{"formula": "LiCu", "sg": "P4/mmm", "xc": "DFT (PBE)", "remark": "doubtful: the cell and its end members may not have kept one structure", "mixing enthalpy (reference states: Li and Cu, both in space group Fm-3m) [meV atom⁻¹]": -20.71}